{"compound": "In-Ga-Zn oxide (amorphous, 3:2:1 metal atomic ratio)", "system": "In atom (with a share of the trapped electrons; neighbours O at 2.11, 2.11, 2.21, 2.45 and 2.50 Å; nearest metal Ga at 3.05 Å; 3.49 Å from the defect) at interstitial H (charge -1; as a hydroxyl; nearest metals Ga at 2.5 Å, In at 2.7 Å, In at 2.9 Å, In at 2.9 Å and In at 3.0 Å)", "method": "LAK ΔSCF on r2SCAN geometries", "remark": "not checked against measurements; a learned potential made the glass; it may ionize in a larger cell; metals trap two of the electrons, and in HSE06 such forms are almost never as stable as charge +1; includes a lasting rearrangement of the glass; without the cell's charged background, about 0.2 eV higher per unit of positive charge", "In 3d XPS binding energy shift vs. the mean over In atoms in the defect-free film [eV]": -0.59}
{"compound": "indium zinc oxide (amorphous, 2 In per 1 Zn)", "system": "In atom (neighbours O at 2.05, 2.09, 2.10, 2.14 and 2.40 Å; nearest metal Zn at 2.95 Å; 3.5 Å from the defect) at interstitial H (charge +1; as a hydroxyl; nearest metals Zn at 2.4 Å, In at 2.6 Å, In at 2.8 Å, In at 2.8 Å and In at 3.4 Å)", "method": "HSE06 ΔSCF on r2SCAN geometries", "remark": "not checked against measurements; a learned potential made the glass; includes a lasting rearrangement of the glass; without the cell's charged background, about 0.2 eV higher per unit of positive charge", "In 3d XPS binding energy shift vs. the mean over In atoms in the defect-free film [eV]": 0.20}
{"compound": "amorphous In-Ga-Zn oxide (In:Ga:Zn = 3:1:1)", "system": "In atom (neighbours O at 2.04, 2.05, 2.09, 2.10 and 2.45 Å; nearest metal Ga at 2.92 Å; 2.27 Å from the defect) at an O vacancy (charge +2; the missing O was bonded to 2 In and 1 Ga; nearest metals Ga at 1.7 Å, In at 2.1 Å, In at 2.3 Å, In at 3.2 Å and Ga at 3.3 Å)", "method": "HSE06 ΔSCF on r2SCAN geometries", "remark": "not checked against measurements; a learned potential made the glass; without the cell's charged background, about 0.2 eV higher per unit of positive charge", "In 3d XPS binding energy shift vs. the mean over In atoms in the defect-free film [eV]": 0.40}
{"compound": "amorphous In-Zn oxide (In:Zn = 5:1)", "system": "random atom, defect-free", "method": "LAK ΔSCF on r2SCAN geometries", "remark": "not checked against measurements; a learned potential made the glass", "mean In 3d core-level binding-energy shift over 14 sites (relative to the In mean in the defect-free film) [eV]": -0.07, "In 3d core-level shift (CLS) from the mean In 3d BE of the defect-free film, minimum across 14 sites [eV]": -0.45, "In 3d binding energy minus its mean over In atoms in the defect-free film, highest of 14 sites [eV]": 0.33, "In 3d binding energy shift scatter (1σ, 14 sites) [eV]": 0.24, "site-averaged In 3d CLS in 5-fold oxygen coordination (3 sites, site BE minus mean In BE in the defect-free film) [eV]": 0.06, "site-averaged In 3d CLS in 6-fold oxygen coordination (11 sites, site BE minus mean In BE in the defect-free film) [eV]": -0.10}
{"compound": "amorphous In-Ga oxide (In:Ga = 2:1)", "system": "In atom (with a share of the trapped electrons; neighbours O at 2.17, 2.17, 2.24, 2.27 and 2.33 Å; H at 2.38 Å; nearest metal In at 3.09 Å; 1.96 Å from the defect) at an O vacancy holding one H (charge -1; as H on metal; the missing O was bonded to 2 In and 2 Ga; nearest metals In at 1.6 Å, In at 2.0 Å, Ga at 2.2 Å, Ga at 3.0 Å and Ga at 3.3 Å)", "method": "LAK ΔSCF on r2SCAN geometries", "remark": "not checked against measurements; a learned potential made the glass; it may ionize in a larger cell; metals trap two of the electrons, and in HSE06 such forms are almost never as stable as charge +1; includes a lasting rearrangement of the glass; without the cell's charged background, about 0.2 eV higher per unit of positive charge", "In 3d XPS binding energy shift vs. the mean over In atoms in the defect-free film [eV]": -0.49}
{"compound": "indium gallium oxide (amorphous, 1 In per 5 Ga)", "system": "In atom (neighbours O at 2.07, 2.11, 2.16, 2.18, 2.24 and 2.24 Å; nearest metal Ga at 2.88 Å; 3.06 Å from the defect) at interstitial H (charge +1; as a hydroxyl; nearest metals Ga at 2.4 Å, Ga at 2.6 Å, Ga at 2.9 Å, Ga at 2.9 Å and In at 3.1 Å)", "method": "HSE06 ΔSCF on r2SCAN geometries", "remark": "not checked against measurements; a learned potential made the glass; includes a lasting rearrangement of the glass; without the cell's charged background, about 0.2 eV higher per unit of positive charge", "In 3d XPS binding energy shift vs. the mean over In atoms in the defect-free film [eV]": -0.33}
{"compound": "amorphous InGaZnO4 generated with a cooling rate of 3 K/ps", "system": "In atom (with a share of the trapped electrons; neighbours O at 2.14, 2.22 and 2.29 Å; nearest metal In at 2.98 Å; 1.41 Å from the defect) at an O vacancy (charge 0; the missing O was bonded to 2 In and 1 Ga; nearest metals In at 1.4 Å, In at 2.3 Å, Ga at 2.4 Å, In at 3.1 Å and Zn at 3.2 Å)", "method": "HSE06 ΔSCF on r2SCAN geometries", "remark": "not checked against measurements; a learned potential made the glass", "In 3d XPS binding energy shift vs. the mean over In atoms in the defect-free film [eV]": -0.33}
{"compound": "amorphous In2O3", "system": "In atom (neighbours O at 2.10, 2.19, 2.20 and 2.39 Å; H at 1.75 Å; nearest metal In at 3.41 Å; 1.75 Å from the defect) at an O vacancy with one H 2.8 Å away (charge -1; as H on metal; the missing O was bonded to 4 In; the metals nearest to the vacant site are In at 1.8 Å, In at 2.1 Å, In at 2.1 Å, In at 2.6 Å and In at 3.7 Å)", "method": "r2SCAN ΔSCF", "remark": "not checked against measurements; a learned potential made the glass; it may ionize in a larger cell; metals trap two of the electrons, and in HSE06 such forms are almost never as stable as charge +1; without the cell's charged background, about 0.2 eV higher per unit of positive charge", "In 3d XPS binding energy shift vs. the mean over In atoms in the defect-free film [eV]": -0.06}
{"compound": "amorphous In-Ga oxide (In:Ga = 3:1)", "system": "In atom (neighbours O at 2.03, 2.10, 2.10, 2.20 and 2.34 Å; nearest metal Ga at 3.19 Å; 2.36 Å from the defect) at an O vacancy (charge +2; the missing O was bonded to 2 In and 2 Ga; nearest metals Ga at 2.2 Å, Ga at 2.3 Å, In at 2.3 Å, In at 2.4 Å and Ga at 3.6 Å)", "method": "HSE06 ΔSCF on r2SCAN geometries", "remark": "not checked against measurements; a learned potential made the glass; without the cell's charged background, about 0.2 eV higher per unit of positive charge", "In 3d XPS binding energy shift vs. the mean over In atoms in the defect-free film [eV]": 0.49}
{"compound": "a-SiO2/a-InGaZnO4 stack", "system": "In atom (bonded to 5 O at 1.96 to 2.47 Å; 5.2 Å from the defect's centre; 0.3 Å into the amorphous SiO2 from the interface) at an O vacancy with added N (charge +5; 0.9 Å into the amorphous InGaZnO4 from the interface) in a stack", "method": "HSE06 ΔSCF", "remark": "atoms' shifts narrowly missed their lab check; one small model of the interface; includes a wider rearrangement of the stack; an unsure alignment; atoms move off their sites", "In 3d CLS vs. the same atom with the defect absent [eV]": 1.44}
{"compound": "amorphous In-Ga-Zn oxide (In:Ga:Zn = 2:1:3)", "system": "In atom (with a share of the trapped electrons; neighbours O at 2.07 and 2.07 Å; nearest metal Zn at 2.67 Å; 3.11 Å from the defect) at interstitial H (charge -1; as a hydroxyl; nearest metals Ga at 2.3 Å, In at 2.7 Å, Zn at 2.7 Å, In at 2.9 Å and In at 3.0 Å)", "method": "HSE06 ΔSCF on r2SCAN geometries", "remark": "not checked against measurements; a learned potential made the glass; the structure isn't a minimum in HSE06; it may ionize in a larger cell; metals trap two of the electrons, and in HSE06 such forms are almost never as stable as charge +1; without the cell's charged background, about 0.2 eV higher per unit of positive charge", "In 3d XPS binding energy shift vs. the mean over In atoms in the defect-free film [eV]": -0.68}
{"compound": "amorphous In-Ga-Zn oxide (In:Ga:Zn = 4:1:1)", "system": "In atom (neighbours O at 2.05, 2.07, 2.16, 2.19 and 2.29 Å; nearest metal In at 3.16 Å; 1.97 Å from the defect) at an O vacancy (charge +2; the missing O was bonded to 4 In; nearest metals In at 2.0 Å, In at 2.3 Å, In at 2.5 Å, In at 2.6 Å and In at 3.1 Å)", "method": "HSE06 ΔSCF on r2SCAN geometries", "remark": "not checked against measurements; a learned potential made the glass; includes a lasting rearrangement of the glass; without the cell's charged background, about 0.2 eV higher per unit of positive charge", "In 3d XPS binding energy shift vs. the mean over In atoms in the defect-free film [eV]": 0.35}
{"compound": "In-Ga-Zn oxide (amorphous, 3:1:2 metal atomic ratio)", "system": "In atom (with a share of the trapped electrons; neighbours O at 2.18, 2.24 and 2.33 Å; nearest metal Zn at 3.04 Å; 1.95 Å from the defect) at an O vacancy holding one H (charge -1; as H on metal; the missing O was bonded to 3 In; nearest metals In at 1.9 Å, In at 2.2 Å, In at 2.2 Å, Zn at 3.5 Å and Zn at 3.5 Å)", "method": "LAK ΔSCF on r2SCAN geometries", "remark": "not checked against measurements; a learned potential made the glass; it may ionize in a larger cell; metals trap two of the electrons, and in HSE06 such forms are almost never as stable as charge +1; includes a lasting rearrangement of the glass; without the cell's charged background, about 0.2 eV higher per unit of positive charge", "In 3d XPS binding energy shift vs. the mean over In atoms in the defect-free film [eV]": -0.80}
{"compound": "amorphous In-Ga-Zn oxide (In:Ga:Zn = 1:1:4)", "system": "metal atom (of those within 4 Å) whose 1s level changes most at an O vacancy (charge +2)", "method": "r2SCAN ΔSCF", "remark": "not checked against measurements; a learned potential made the glass; without the cell's charged background, about 0.2 eV higher per unit of positive charge; some sites include a lasting rearrangement of the glass", "average In 3d chemical shift at 6 indium sites from the mean indium binding energy in the defect-free film [eV]": 0.43, "In 3d CLS (min. of 6 In sites, site BE minus average In BE in the defect-free film) [eV]": 0.23, "shift in In 3d core-electron binding energy (ΔCEBE) from the In average of the film without defects, maximum of 6 indium sites [eV]": 0.60, "average Zn 2p chemical shift at 17 zinc sites from the mean zinc binding energy in the defect-free film [eV]": 0.71, "Zn 2p CLS (min. of 17 Zn sites, site BE minus average Zn BE in the defect-free film) [eV]": -0.13, "shift in Zn 2p core-electron binding energy (ΔCEBE) from the Zn average of the film without defects, maximum of 17 zinc sites [eV]": 1.13}
{"compound": "a-Al2O3/a-InGaZnO4 stack", "system": "In atom (bonded to 5 O at 2.06 to 2.22 Å; 3.3 Å from the defect's centre; 1.3 Å into the amorphous InGaZnO4 from the interface) at an O vacancy with added S (charge +2; 0.7 Å into the amorphous InGaZnO4 from the interface) in a stack", "method": "r2SCAN ΔSCF on HSE06 geometries", "remark": "atoms' shifts narrowly missed their lab check; one small model of the interface; includes a wider rearrangement of the stack; atoms move off their sites", "indium 3d binding energy minus its average over the interior of the amorphous InGaZnO4 lacking the defect [eV]": 0.79}